MACE-MPA-0 (machine-learned potential) predicts that a Be atom occupying a Pt lattice site (Be_Pt) in pyrite PtN2 (1 in every 8 substituted) has a substitutional energy of -0.73 eV.

r²SCAN predicts that a F atom occupying an O lattice site (F_O) in rhombohedral Li6UO6 (R-3m) (1 in every 24 substituted) has a substitutional energy of -1.15 eV.

PET-OMat-S+D3(BJ) (machine-learned potential) predicts that a P atom occupying a Cd lattice site (P_Cd) in rhombohedral CdSnO3 (1 in every 8 substituted) has a substitutional energy of 1.23 eV.

HSE predicts that Te substituting for As in Li4BaAs2 (R-3m) (1 in 14) has a substitutional energy of -0.17 eV.